DFT results

crystal; symmetry; functional; ΔHf [eV per atom]
thortveitite-type In2Ge2O7; C2/m; MS1; -1.7